Computed values

crystal & case & functional & remark & barrier height from the separately adsorbed reactants [eV] \\
\hline
reaction Ru(Me-amd)2(CO)2* + H* → Ru(Me-amd)(CO)2* + HMe-amd* on Ru(0001) precovered with 5.0 H per nm² & 1.59 nm² cell, HMe-amd: N,N'-dimethylacetamidine, Me-amd: N,N'-dimethylacetamidinate & r²SCAN+rVV10//rev-vdW-DF2 & the same calculation in rev-vdW-DF2 missed its lab check on clean surfaces' barriers; the saddle has no imaginary mode on a rigid slab; the search may have missed a lower arrangement of the layer; the barrier may be too low, as DFT didn't follow the whole path; DFT didn't follow the whole path & 0.80 \\